Crystal  Symmetry  Case  Functional  Heat of solution of Cu [eV]  Heat of solution of Cu at saturation [eV]  Change of volume by one atom of Cu [Å³]  Excess of the heat at saturation over that from the element [eV]
D03 Fe3Co  Fm-3m  dilute Cu solute  DFT (r2SCAN)  0.50  0.50  0.7  0.00
Zr3C2  R-3m  dilute Cu dopant  DFT (r2SCAN)  1.83  2.12  9.1  0.29
Ti4AgC3  P6_3/mmc  dilute Cu dopant  DFT (r2SCAN)  0.41  0.44  -3.5  0.04
CoIr8  I4/mmm  dilute Cu dopant  DFT (r2SCAN)  0.30  0.30  -2.1  0.00